Calculated properties

| compound | symmetry | functional | result |
|---|---|---|---|
| rutile (TiO2) | - | r²SCAN+rVV10 | magnetic moment 0.00 Bohr magnetons per atom |
| HgSnF6 (mercury tin fluoride) | R-3 | r²SCAN with independent particles and HSE06's gap, at 589 nm | optical birefringence at λ = 589 nm (provided ħω is below the direct bandgap) 0.012; refractive index n at 589 nm (below the direct band gap) 1.55 |